We ran r2SCAN+rVV10 on LaPtN (lanthanum platinum nitride) (I4/mmm, no. 139) and found that its magnetization M is 0.00 μB/atom.
When LiB2 (P6/mmm) is calculated with r2SCAN, the mean atomic volume is 8.8 Å³ per atom.
When InAlO₃ (indium aluminum oxide) (C2/m, no. 12) is calculated with r2SCAN, the mean atomic volume is 11.8 Å³ per atom.
We ran HSE06 on Li₃AgIn₄S₈ (lithium silver indium sulfide) (P4̄, no. 81) and found that its calculated band gap is 2.67 eV.
When RuGe (ruthenium germanide) (Pm3̄m, no. 221) is calculated with r2SCAN, the modulus of elasticity in shear is 75.1 GPa and the elastic modulus is 204 GPa.
We ran r2SCAN+rVV10, with faces that a learned potential relaxed and DFT didn't on AuRh₂Te₄ (gold rhodium telluride) (P1̄, no. 2) and found that its formation energy of a 5 nm nanoparticle from MLIP-relaxed slabs (no DFT relaxation) is -0.199 eV per atom.
When HfZrCo2Al8Sb4 (I4/mmm) is calculated with r2SCAN, the modulus of elasticity in shear is 52 GPa and the elastic modulus is 130 GPa.
When NaInTe₂ (sodium indium telluride) (I4/mcm, no. 140) is calculated with r2SCAN+rVV10, the mass density is 5.29 g cm⁻³, the decomposition energy ΔE_d (compound minus competing phases) is -20 meV/atom and the cohesive energy E_c is 2.93 eV per atom.
We ran HSE06 on Se₉S₂ (C2, no. 5) and found that its calculated band gap is 2.54 eV.
We ran r2SCAN on a (100)-oriented surface of ThFe₄P₂ (thorium iron phosphide) (P4₂/mnm, no. 136) and found that its work function is 4.31 eV.
We ran r2SCAN on Re₃Co intermetallic (Pmmn, no. 59) and found that its bulk modulus K is 354 GPa.
When the (031) surface of ZrWMn (Imma) is calculated with r2SCAN, the work function is 3.87 eV.
When Zr₂ScRbO₂N₂ (R3m, no. 160) is calculated with r2SCAN, the enthalpy of formation is -2.40 eV per atom.
When Fe2VAl (F-43m) is calculated with r2SCAN, the enthalpy of formation is -0.13 eV per atom.
We ran r2SCAN on PbLu5Y6O18 (P1) and found that its modulus of elasticity in shear is 60 GPa and its elastic modulus is 158 GPa.
We ran r2SCAN+rVV10 on CsNdTe₂ (cesium neodymium telluride) (R3̄m, no. 166) (remark: 4f moments left out) and found that its magnetization M is 0.00 μB/atom.